Simulation summary

crystal; space group; case; method; remark; result; experiment
hydroxyl-covered wurtzite-type ZnO(0001) bearing 5.6 bridge-bonded OH groups per square nanometer; -; Cl atom (bonded to Hf) of intact adsorbed HfCl4, coverage 0.92 per nm²; r2SCAN ΔSCF on r2SCAN+rVV10 geometries; "not checked against measurements; the slab has an unscreened polarization field; a bond of the surface opens"; "Cl 2p3/2 binding energy shift relative to Cl bonded to Hf in gas-phase HfCl4 -3.58 eV; Cl 2p3/2 BE shift, initial-state part (reference: Cl bonded to Hf in gas-phase HfCl4) -2.57 eV; final-state contribution to the Cl 2p3/2 core-level shift relative to Cl bonded to Hf in gas-phase HfCl4 -1.01 eV"; -
Co; P63/mmc; (2-1-10) surface, unreconstructed, terrace ending in a close pair of planes, vicinal to (10-10), second lowest-energy edge termination in PBEsol, whose least coordinated atom is Co with 5 neighbours; PBEsol; not checked against measurements; surface energy σ 3.4 J m-2; Co (Fm-3m): mean surface energy 2.282 J/m² (high temperature, near melting point)
gaseous Rh(CO)(PMe3); -; name: carbonyl(trimethylphosphine)rhodium; G0W0@ωB97X-D3(BJ)//ωB97X-D3(BJ); not checked against measurements; "BE of occupied level 19 (levels counted from the highest, degeneracies grouped) 24.7 eV; BE of occupied level 20 (levels counted from the highest, degeneracies grouped) 34.0 eV"; -
monoclinic HfO2; P21/c; Lu on Hf's site next to Sn on Hf's site, charge 0, spin 1/2, about C1 symmetry, nucleus: Sn with 6 O at 2.00 to 2.13 Å, part of the defect, 2.68 Å from the atom with the most spin; DD-PBE0 on HSE06 geometries; the isotropic part lacks core polarization; "Fermi contact term of the ¹¹⁹Sn hyperfine interaction 105 MHz; anisotropic ¹¹⁹Sn hyperfine coupling constant b (A∥ = a + 2b) 6.29 MHz"; -
the reaction CH3CH2OH* → CH3CH2O* + H* on Ru(0001) precovered with 2.9 tmm per nm²; -; 1.02 nm² cell, tmm: trimethylenemethane; rev-vdW-DF2; -; "length of the breaking O-H bond in the transition state 1.33 Å; transition-state imaginary-mode wavenumber with immobile slab atoms, sign dropped 1159 1/cm; net Bader charge of the adsorbate at the transition state -0.34 e; zero-point energy contribution to the forward activation barrier -0.21 eV"; -
bare a-Al2O3; -; "surface Al atom (bonded to 3 O, and to N of the adsorbate; 0.2 Å below the adsorbate-free surface's top heavy atom) beside intact adsorbed aniline, coverage 0.90 per nm²"; PBEsol ΔSCF on r2SCAN+rVV10 geometries; "one small patch, and a learned potential made the glass; its calibration, in a metal, may not carry over"; BE(Al 2p3/2) relative to E_vac of the surface prior to adsorption (single-line experimental calibration) 79.18 eV; -
NiCl2* dissociation to NiCl* + Cl* on the (100) face of Ni-terminated δ-Ni2Si, axes chosen so that b < a < c, carrying 5.7 I per nm²; -; 1.05 nm² cell; harmonic transition-state theory on optB88-vdW//rev-vdW-DF2; "the same calculation in rev-vdW-DF2 missed its lab check on clean surfaces' barriers; the barrier may be too low, as DFT didn't follow the whole path"; "log10 of the backward rate constant in site⁻¹ s⁻¹ at 300 °C and unit coverages 4.2; log10 γ (reaction probability per gas-phase collision with the surface, no blocking by the layer, 300 °C) 0.0"; -
the aqueous cleavage of the Si-Ge bond of SiH2-Ge on an edge of a ten-atom cage cut from silicon and capped with H, as on a (100) face, with Si elsewhere (a cluster model of SiGe) by F⁻; -; 3 further explicit waters, etchant at 1 mol/L, associative path; ωB97M-V/C-PCM//B3LYP-D4; "this method missed its lab check; ωB97M-V's barriers for Ge and SiGe are far above those from measured etch rates"; "Gibbs free energy barrier at 25 °C (largest rise from the reactants or any preceding minimum) 77.5 kJ/mol; base-10 logarithm of the per-bond Eyring rate in s⁻¹ at 25 °C and an etchant concentration of 1 mol L⁻¹ -0.8"; -
orthorhombic nickel silicide NiSi; Pnma, No. 62; O–O complex, with each O sitting off-centre in its own Ni vacancy,, MnP type structure, 96-site supercell; PBEsol on rescaled r2SCAN geometries; "not checked against measurements; may include binding to the vacancy beside O; the two sharing one site, which wasn't tried, may be lower"; binding energy (most stable structure identified, positive for attraction and negative for repulsion) 1.529 eV; -
Ni solute at the fcc Rh Σ3 (112)[1-10] STGB; -; substituting for Rh, 2.83 solute atoms per nm²; LDA; the functionals differ on the solute's moment; nickel solute magnetic moment 0.00 μ_B; -
solid Pb(C9H10NS2)2 (C9H10NS2 has SMILES CN(Cc1ccccc1)C(=S)[S-]); -; molecular crystal, space group P2/c, 2 formula units per primitive cell; r2SCAN+rVV10//rev-vdW-DF2; "the same calculation in rev-vdW-DF2 missed its lab check on differences between like compounds; melting and decomposition are ignored"; "vapour pressure at 25 °C expressed as log₁₀(p/Pa) -17.3; vapour pressure at 275 °C expressed as log₁₀(p/Pa) -0.5; vapour pressure at 325 °C expressed as log₁₀(p/Pa) 1.1; vapour pressure at 375 °C expressed as log₁₀(p/Pa) 2.5; T_subl at p_sat = 1 Torr 635 K"; -
cubic titanium nitride TiN; Fm-3m, No. 225; cleavage fracture on a (100) plane decorated with Zr_Ti substitutional defects, 2.79 Zr per nm² or 1 per 4 primitive cells of the plane, neutral cell, cut between atomic planes 2.12 Å apart, with Ti and N outermost on both sides; r2SCAN+rVV10 on r2SCAN geometries; not checked against measurements; "change in work of separation per Zr solute atom vs. the undoped crystal, without surface relaxation -0.54 eV; peak cohesive stress in unrelaxed cleavage, approximated by the stress at r2SCAN's peak-stress opening 31.6 GPa; relative change in peak traction compared with the pure crystal, estimated at the r2SCAN peak opening -6.9 %"; -
amorphous 5:1:3 indium-gallium-zinc oxide; -; In atom (bonded to 6 O at 2.18 to 2.39 Å), defect-free, quenched sample 5; LAK on r2SCAN geometries; "such values missed their lab check, which had only other elements; a learned potential made the glass"; ¹¹⁵In quadrupolar coupling constant C_Q 196 MHz; -
Ta(110) with 7.3×10¹⁴ F/cm² on its terrace; -; etch step *TaOF + *F → TaOF2(g) (the Ta is an adatom, and takes F from the terrace), 1.23 nm² cell; r2SCAN+rVV10; "not checked against measurements; a higher saddle may lie on the way"; "activation energy barrier 0.92 eV; energy barrier of the back reaction from the adsorbed products 0.64 eV"; -
cubic vanadium nitride VN; Fm-3m, No. 225; in shear on (001) along [110], other stresses relaxed; r2SCAN; "in r2SCAN the structure is unstable, or nearly so, even before it's strained; run without spin, though a magnetic state lies lower at the highest stress"; "shear stress based on instantaneous area at a shear strain γ of 1.4% 2.08 GPa; shear stress based on instantaneous area at a shear strain γ of 3.5% 5.06 GPa; shear stress based on instantaneous area at a shear strain γ of 7% 9.62 GPa; shear stress based on instantaneous area at a shear strain γ of 10.5% 13.4 GPa; shear stress based on instantaneous area at a shear strain γ of 14% 16.2 GPa; shear stress based on instantaneous area at a shear strain γ of 17.5% 18.7 GPa"; -
the reaction Ir(C2H4)2(acac)* + O* → Ir(CH3C(O)CC(CH3)O)(C2H4)2* + OH* on Ir(211) precovered with 7.7 O per nm²; -; 1.82 nm² cell, acac: acetylacetonate; harmonic transition-state theory on rev-vdW-DF2; "this method missed its lab check on clean surfaces' barriers; the barrier may be too high, as the path starts above the reactants' lowest state; may be too fast, as any rise to the separated fragments isn't counted"; "log10 of the site-normalized forward rate constant in s⁻¹ at unit coverages, 200 °C -12.3; log10 of the site-normalized forward rate constant in s⁻¹ at unit coverages, 300 °C -8.0; log10 of the site-normalized forward rate constant in s⁻¹ at unit coverages, 400 °C -5.0"; -
non-crystalline In-Ga oxide of metal composition In:Ga = 2:1; -; "O atom (bonded to 3 In and 1 Ga; 2.75 Å from the defect) at an O vacancy (charge 0; the missing O was bonded to 1 In and 2 Ga; nearest metals In at 1.8 Å, Ga at 1.8 Å, Ga at 2.7 Å, Ga at 3.0 Å and In at 3.6 Å)"; r2SCAN; "not checked against measurements; a learned potential made the glass; the structure isn't a minimum in HSE06; it may ionize in a larger cell; with the core hole its sign may differ"; "initial-state oxygen 1s core-electron binding energy minus its mean value in the film without defects 0.25 eV; defect-induced initial-state shift in the O 1s binding energy of the same atom -0.07 eV"; -
amorphous 1:3:2 indium-gallium-zinc oxide; -; "In atom (with a share of the trapped electrons; neighbours O at 2.09, 2.10, 2.22 and 2.26 Å; nearest metal Ga at 2.68 Å; 2.65 Å from the defect) at interstitial H (charge -1; as a hydroxyl; nearest metals Ga at 2.4 Å, Zn at 2.4 Å, In at 2.7 Å, Ga at 3.0 Å and Ga at 3.0 Å)"; LAK ΔSCF on r2SCAN geometries; "not checked against measurements; a learned potential made the glass; metals trap two of the electrons, and in HSE06 such forms are almost never as stable as charge +1; without the cell's charged background, about 0.2 eV higher per unit of positive charge"; In 3d BE shift vs. mean In BE of the defect-free film -0.58 eV; -
zircon (ZrSiO4); -; substitutional N impurity at the O site, charge +3, spin 1, about C1 symmetry; r2SCAN on HSE06 geometries; "such values missed their lab check; this charge is never the stable one; a lower, rearranged state exists; not corrected for spin contamination"; "spin-spin dipolar zero-field splitting parameter D 46179 MHz; unsigned ZFS E value (electron spin dipolar term only) 312 MHz"; -
amorphous 1:1:4 indium-gallium-zinc oxide; -; "Zn atom (bonded to 4 O; 3.78 Å from the defect) at an O vacancy with one H 3.4 Å away (charge -1; as H on metal; the missing O was bonded to 1 Ga and 2 Zn; the metals nearest to the vacant site are Zn at 1.6 Å, Zn at 1.7 Å, Zn at 2.1 Å, Zn at 2.2 Å and Zn at 3.3 Å)"; r2SCAN; "such values missed their lab check; a learned potential made the glass; it may ionize in a larger cell; metals trap two of the electrons, and in HSE06 such forms are almost never as stable as charge +1; includes a lasting rearrangement of the glass"; "⁶⁷Zn NMR quadrupolar coupling parameter C_Q -21.7 MHz; asymmetry parameter η of the electric field gradient tensor 0.58"; -
CH3CH2I* → CH2CH2I* + H* on Mo(110) precovered with 4.5 N(CH3)2/nm²; -; 1.12 nm² cell; optB88-vdW//rev-vdW-DF2; "the same calculation in rev-vdW-DF2 missed its lab check on clean surfaces' barriers; the layer rearranges into a higher form than its reference, and a lower one may exist; a lower path, on which other bonds change too, may exist; the clean surface's value is doubtful; a reactant or product has no intact minimum"; transition-state energy relative to that on the clean surface, both referenced to the gas phase 1.67 eV; -
BeO with 8.33% cation-site Zn doping in the layered-hexagonal (h-BN-type) phase, layers held planar; -; stress-free, one quasi-random Be44Zn4O48 cell; LDA; not checked against measurements; "lattice constant a 2.739 Å; unit-cell dimension along the c axis 4.752 Å"; -
thallium-doped 4H-SiC (P6_3mc) containing 3.0×10²¹ cm⁻³ of substitutional Tl_Si (6.25% of that sublattice); -; periodic array of neutral dopants, site beside 4 C (hexagonal), at the undoped r2SCAN lattice, site symmetry 3m, no spin-orbit coupling; TASK on r2SCAN geometries; "not checked against measurements; another form is close in energy, and other methods may prefer it; its carriers are neither clearly free nor bound; the valence band edge is ill-defined"; "calculated center of gravity of the minority-spin in-gap impurity band relative to the valence-band maximum 0.56 eV; calculated minority-spin in-gap impurity band minimum (energy above the VBM) -0.12 eV; calculated top of the minority-spin in-gap impurity band relative to the VBM 0.97 eV; occupation of the minority-spin impurity band in the band gap 39 %; fraction of the minority-spin in-gap impurity band localized on Tl 22 %; projection of the spin-down (minority) in-gap impurity band onto the atoms adjacent to Tl 54 %"; -
rutile SnO2; -; substitutional Bi impurity at the Sn site, charge 0, spin 1/2, about D2h symmetry, nucleus: Sn with 6 O at 2.04 to 2.08 Å, 3.78 Å from the atom with the most spin, mean of 4 alike; r2SCAN on HSE06 geometries; -; atomic spin population (Voronoi partitioning) 0.004 electrons; -
the reaction CH3I* → CH3* + I* on Al-terminated Ni2Al3(10-11); -; -; optB88-vdW//rev-vdW-DF2; the same calculation in rev-vdW-DF2 missed its lab check; "activation energy from the adsorbed reactant 0.30 eV; ETS relative to the gas-phase reactant -0.41 eV"; -
cubic Pt; Fm-3m, No. 225; I at a vacancy trap site, I next to 12 Pt; r2SCAN; "not checked against measurements; run without spin, though r2SCAN would give the crystal moments; the small cell strains the interstitial, raising its energy"; "Eb of interstitial I to the vacancy (no ZPE, Eb > 0 for attraction) 5.47 eV; E_bind(I_i–vacancy) incl. ZPE (attraction positive) 5.49 eV"; -
antipolar orthorhombic (Pbca) ZrO2 with Lu on 6.25% of the cation sites and compensating vacancies on 1.56% of the O sites; -; clamped to the polar phase's (111) plane at -2% biaxial strain, in its own lowest orientation, one quasi-random Zr30Lu2O63 cell; r2SCAN+rVV10; not checked against measurements; "shortest axis of the pseudocubic unit cell 5.009 Å; bpc (apc ≤ bpc ≤ cpc) 5.075 Å; longest edge of the pseudocubic cell 5.227 Å"; -
α-quartz GeO2; P3_121, No. 152; N-Y pair (N_O–Y_Ge), charge +1, spin 1/2, about C1 symmetry, nucleus: O with 1 Ge at 1.70 Å and 1 Y at 2.05 Å, 3.3 Å from the atom with the most spin; DD-PBE0 on HSE06 geometries; a lower, rearranged state exists; "¹⁷O A_iso -0.88 MHz; anisotropic ¹⁷O hyperfine coupling constant b (A∥ = a + 2b) -1.47 MHz; quadrupolar coupling constant χ of oxygen-17 -5.93 MHz; atomic spin population (Voronoi partitioning) 0.008 electrons"; -
individual Ru adatom at the Re(0001) B-step with triangular microfacets; -; -; transition-state theory on r2SCAN+rVV10; this method missed its lab check on barriers; "intralayer hop rate per path on the terrace, 25 °C 41000 s⁻¹; intralayer hop rate per path on the terrace, 100 °C 1.7e+06 s⁻¹; intralayer hop rate per path on the terrace, 250 °C 1.1e+08 s⁻¹; intralayer hop rate per path on the terrace, 400 °C 1.2e+09 s⁻¹"; -
non-crystalline In-Ga oxide of metal composition In:Ga = 1:1; -; "O atom (bonded to 1 In and 2 Ga; 3.64 Å from the defect) at an O vacancy (charge +2; the missing O was bonded to 4 In; nearest metals In at 2.1 Å, In at 2.2 Å, In at 2.2 Å, In at 2.2 Å and Ga at 3.4 Å)"; LAK on r2SCAN geometries; "such values missed their lab check; a learned potential made the glass"; ¹⁷O quadrupolar coupling constant C_Q 3.49 MHz; -
Mg-Si co-doped h-BN-like AlN (16.7% Mg, 16.7% Si of cation sites), constrained to be planar; -; clamped to the wurtzite phase's (0001) plane at -2% biaxial strain, one quasi-random Al32Mg8Si8N48 cell; r2SCAN+rVV10; -; "cell volume divided by the number of cation sites 18.96 Å3; c/a axial ratio 1.537; mean in-plane stress (tensile positive) -39.9 GPa"; -
AlH(CH3)2Cl adsorbed on Al/Cu-terminated θ-CuAl2(101); -; -; rev-vdW-DF2; a bond is so stretched that an adsorbate may be little more than its pieces; intramolecular Al–Cl bond length of the adsorbed species 2.45 Å; -